Calculated properties

Crystal & Space group & Case & Method & Remark & Surface energy γ [J/m2] \\
\hline
YScMn2CSi2 & No. 8 & (010) surface plane, film 9.2 angstroms in thickness & r2SCAN+rVV10 & - & 2.21 \\
MgGaAs & No. 5 & (001) surface plane, film 7.5 angstroms in thickness & WC & doubtful: it includes the strain energy of another functional's geometry & 0.40 \\
Ag2Cu7Al3 & No. 44 & (010) surface plane, film 16.6 angstroms in thickness & GGA-PBEsol & - & 1.88 \\
Pb4S3Se & Pmmn & (100) surface, 4.2 Å film & r²SCAN & - & 0.22 \\